Simulation summary

r2SCAN+D3 run on SiH4 [I-42m] finished: cell volume per atom = 13 A^3/atom